We ran SOGGA11 on chalcopyrite silver gallium sulfide (+3% uniaxial strain along [100], other dimensions held) and found that its energy relative to the unstrained cell is -9.170 meV/atom and its uniaxial stress, positive in tension is 0.736 GPa.
When rock-salt thallium chloride in Fm-3m (+1% biaxial strain in the (110) plane) is calculated with PET-OMat-S (machine-learned potential), the energy relative to the unstrained cell is 0.606 meV/atom and the mean in-plane stress, positive in tension is 0.270 GPa.